Calculated properties

DD-PBE0 on HSE06 geometries predicts that an osmium atom occupying a silicon lattice site (Os<sub>Si</sub>) in 4H-carborundum (4H polytype, charge +1, spin 1/2, on the quasi-cubic site of Si, about Cs symmetry, nucleus: Os with 4 C at 1.95 to 1.98 Å, part of the defect and with the most spin) (remark: transition-metal guests' couplings missed their lab check; much of the isotropic part may be the PAW potential's error; the PAW potential made test molecules' isotropic parts too large; the orbital term is left out, and may be large; the isotropic part lacks core polarization) has an isotropic hyperfine interaction constant for the osmium-189 nucleus of -175 MHz.
DD-PBE0 on HSE06 geometries predicts that an osmium atom occupying a titanium lattice site (Os<sub>Ti</sub>) in rutile titania (charge 0, spin 1, about D2h symmetry, nucleus: Os with 6 O at 1.95 to 2.01 Å, part of the defect and with the most spin) (remark: transition-metal guests' couplings missed their lab check; much of the isotropic part may be the PAW potential's error; the PAW potential made test molecules' isotropic parts too large; the orbital term is left out, and may be large; the isotropic part lacks core polarization) has an isotropic hyperfine interaction constant for the osmium-189 nucleus of -328 MHz.